Computed values

product complex of the gas-phase reaction Ru(cyclo[CHCHCHCHN])(EtCp) + Si(NH2)4 → Ru(cyclo[CHCHCHCHN])(NHSi(NH2)3) + EtCpH, singlet; second reactant: a molecular model of an amino group; surface modeled: silicon nitride; EtCpH: 1-ethylcyclopentadiene by PW6B95-D3(BJ)//ωB97X-D3(BJ) (remark: not checked against measurements) => enthalpy at 298 K relative to the separated reactants 161.3 kJ/mol
precursor complex in the gas-phase ligand metathesis of SiF3CH3 with Al(CH3)3 giving SiF2(CH3)2 and Al(CH3)2F, multiplicity: singlet by PBE0-D3(BJ)//ωB97X-D3(BJ) (remark: not checked against measurements) => enthalpy at 298 K relative to the separated reactants -25.7 kJ/mol
reactant complex of the gas-phase abstraction Ti(N(CH3)2)2Cl2 + Cl → Ti(CH3NCH2)(N(CH3)2)Cl2 + HCl, multiplicity = 2 by r2SCAN-D4//ωB97X-D3(BJ) (remark: not checked against measurements) => enthalpy at 298 K relative to the separated reactants -179.6 kJ/mol
the product complex of the gas-phase ligand exchange TaH2(CH3O)3 + AlH3 → TaH3(CH3O)2 + AlH2(CH3O), singlet by ωB97M-V//ωB97X-D3(BJ) (remark: not checked against measurements) => enthalpy at 298 K relative to the separated reactants -177.5 kJ/mol